First-principles data

amorphous multicomponent oxide with In, Ga and Zn cations in a mole ratio of 1:3:6, H atom (of a hydroxyl; nearest O at 0.985 and 1.96 Å; its O has Ga at 1.88 Å (which has 4 O), Zn at 2.03 Å (4 O)) at interstitial H (charge -1; as a hydroxyl; nearest metals Zn at 2.2 Å, Zn at 2.4 Å, Ga at 2.4 Å, Zn at 2.7 Å and Zn at 2.8 Å) by DFT-r2SCAN (remark: such values missed their lab check, which had only other elements; a learned potential made the glass; metals trap two of the electrons, and in HSE06 such forms are almost never as stable as charge +1; includes a lasting rearrangement of the glass) → C_Q(²H) 0.234 MHz, electric field gradient asymmetry parameter 0.01
C on O's site with added H near the interface of amorphous HfO2 on amorphous In2O3, 2.3 Å into the amorphous In2O3 from interface 1 by DFT-HSE06 (remark: one site in one model; one charge is only metastable; a nearby site is lower; a lower state of another sort isn't counted; includes a wider rearrangement of the stack; an unsure charge correction; this method missed its lab check) → (+5/+4) charge transition level above the a-In2O3 VBM 4.26 eV